{"compound": "Ru(cyclo[C(CHCH3)CHCHCHCHCH]) adsorbed on Ru(0001)", "method": "rev-vdW-DF2", "shortest bond from adsorbate Ru to surface Ru [Å]": 2.37, "shortest bond from adsorbate C to surface Ru [Å]": 2.16, "Ru-C bond length within the adsorbate [Å]": 2.10, "longest C-C bond length within the adsorbate [Å]": 1.52}